{"compound": "C3 Ge5", "space_group": "P-43m", "method": "HSE06+D3(BJ)", "computed energy band gap [eV]": 0.00}
{"compound": "As1 Fe2 Sb1", "space_group": "Amm2", "system": "ε_biax = +3% in the (001) plane", "method": "PBE", "density of electronic states g(E) within roughly 0.4 eV on either side of the Fermi level [states/eV per atom]": 1.009, "spin polarisation of the electronic states near the Fermi level [%]": -39.95, "highest spin moment of any atom [μB]": 1.539}
{"compound": "Ag1 Eu1 Hg1", "space_group": "Pnma", "method": "PBE+U", "magnetization M [μB/atom]": 2.43}
{"compound": "Al5 N6 Y1", "space_group": "P2/m", "method": "PBEsol", "effective mass of electrons [m_e]": 0.42}
{"compound": "Mo2 Nb1", "space_group": "P-3m1", "system": "ε_biax = +1.2% in the (0001) plane", "method": "PBEsol+SOC", "density of electronic states g(E) within roughly 0.2 eV on either side of the Fermi level [states/eV per atom]": 0.559}
{"compound": "ScInGa2O6", "space_group": "P-3m1", "method": "PBEsol", "compression modulus [GPa]": 191}
{"compound": "Ge3 La3 Sc1", "space_group": "P-6m2", "system": "P = 3 GPa", "method": "LDA", "lattice constant a [Å]": 4.557, "cell parameter along the c axis [Å]": 9.995, "density [g cm⁻³]": 6.278, "mean nearest-neighbour distance [Å]": 2.887, "shortest La–X distance (X in the first shell) [Å]": 2.963, "maximum first-shell bond length around lanthanum [Å]": 3.307}
{"compound": "Na4SeSO8", "space_group": "F222", "system": "-3.6% uniaxial strain along [100], other dimensions held", "method": "r2SCAN+D3(BJ)", "computed energy band gap [eV]": 4.86}